First-principles data

At the r²SCAN level, Bi2GeTe4 (R-3m) shows an EPC constant λ at a p-type doping level of 0.05 holes/atom (r2SCAN) of 0.46, a logarithmic average phonon frequency ω_log at 0.05 holes per atom in r2SCAN of 7.1 meV, a Tc (anisotropic, r2SCAN, 0.05 holes/atom) of 0.7 K and a r2SCAN Tc for p-type doping of 0.05 holes per atom of 0.6 K.